With DFT-r2SCAN, we obtain for cubic LiCo5S8 (F-43m) a bulk modulus B of 98 GPa.

Calculations on RhTe2S6 (C2/m) with r²SCAN+rVV10 yield a bulk modulus B of 34 GPa.

Calculations on rhombohedral Sc2MgPd4Al (R-3m) with DFT-r2SCAN yield a bulk modulus B of 125 GPa.

Calculations on rhombohedral LaScAl4 (R-3m) with DFT-r2SCAN yield a bulk modulus B of 78 GPa.

With DFT-r2SCAN, we obtain for tetragonal rubidium uranate (I4/mmm) a bulk modulus B of 59 GPa.

With DFT-r2SCAN, we obtain for hexagonal YbNiAl (P-62m) a bulk modulus B of 88 GPa.

Calculations on monoclinic YCrOTe2 (C2/m) with DFT-r2SCAN yield a bulk modulus B of 66 GPa.

Calculations on monoclinic CsICl6 (C2/c) with r²SCAN+rVV10 yield a bulk modulus B of 14 GPa.

Calculations on ZrFe4Pt (F-43m) with DFT-r2SCAN yield a bulk modulus B of 172 GPa.

With r²SCAN+rVV10, we obtain for rhombohedral Y3In3HfTe8 (R-3m) a bulk modulus B of 28 GPa.

Calculations on hexagonal Sc6MnIn2 (P-62m) with DFT-r2SCAN yield a bulk modulus B of 66 GPa.

With DFT-r2SCAN, we obtain for Ti4AuIn3 (P4/mmm) a bulk modulus B of 109 GPa.

Calculations on Tb3Ir2Ge3 (Cmcm) with DFT-r2SCAN yield a bulk modulus B of 116 GPa.

With DFT-r2SCAN, we obtain for Ti3NbZn8 (P3m1) a bulk modulus B of 127 GPa.

Calculations on orthorhombic Ti3Ir2Pt (Cmmm) with DFT-r2SCAN yield a bulk modulus B of 233 GPa.

With DFT-r2SCAN, we obtain for rhombohedral SrNiCuGa (R3m) a bulk modulus B of 67 GPa.

With r²SCAN+U, we obtain for tetragonal GaV2O4 (I41/amd) a bulk modulus B of 206 GPa.

Calculations on Cs2NaYCl6 (Fm-3m) with r²SCAN+rVV10 yield a bulk modulus B of 25 GPa.

With DFT-r2SCAN, we obtain for La2Ni3RuSb4 (P-4m2) a bulk modulus B of 108 GPa.

With r²SCAN+U, we obtain for NiSb2F8 (C2/c) a bulk modulus B of 16 GPa.

With r²SCAN+rVV10, we obtain for monoclinic Sr3ScBi3 (C2/m) a bulk modulus B of 31 GPa.

Calculations on PrZnSbO (P4/nmm) with DFT-r2SCAN yield a bulk modulus B of 68 GPa.

Calculations on monoclinic Zr2Mn4Al3C3 (C2/c) with DFT-r2SCAN yield a bulk modulus B of 136 GPa.

With DFT-r2SCAN, we obtain for trigonal Hf3TiSn2C2 (P3m1) a bulk modulus B of 145 GPa.